DFT results

Formula & Space group & System & Functional & Result \\
\hline
chalcopyrite copper aluminum sulfide (101) surface & - & against: water & band alignment (HSE06, as a correction to r2SCAN+rVV10) & margin for making hydrogen at pH 7 by HSE06 0.88 eV; margin for making oxygen at pH 7 by HSE06 1.03 eV; limiting margin for splitting neutral water by HSE06 at the most stable face 0.88 eV \\
chalcopyrite copper aluminium diselenide (110) surface & I$\bar{4}$2d & against: water & band alignment (HSE06, as a correction to r2SCAN+rVV10) & margin for making hydrogen at pH 7 by HSE06 0.54 eV; margin for making oxygen at pH 7 by HSE06 0.72 eV; limiting margin for splitting neutral water by HSE06 at the most stable face 0.54 eV \\
Zn$_{2}$P$_{2}$SeS$_{5}$ (001) surface & C2/m & against: water & band alignment (HSE06, as a correction to r2SCAN+rVV10) & margin for making hydrogen at pH 7 by HSE06 0.58 eV; margin for making oxygen at pH 7 by HSE06 1.26 eV; limiting margin for splitting neutral water by HSE06 at the most stable face 0.58 eV \\
bismuth iodide (0001) surface & P$\bar{3}$1m & - & band alignment (HSE06, as a correction to r2SCAN+rVV10) & margin for making hydrogen at pH 7 by HSE06 0.19 eV; margin for making oxygen at pH 7 by HSE06 1.35 eV; limiting margin for splitting neutral water by HSE06 0.19 eV \\
ZnW$_{2}$O$_{2}$S$_{5}$ (100) surface & C2 & against: water & band alignment (HSE06, as a correction to r2SCAN+rVV10) & margin for making hydrogen at pH 7 by HSE06 -1.29 eV; margin for making oxygen at pH 7 by HSE06 2.26 eV; limiting margin for splitting neutral water by HSE06 -1.29 eV \\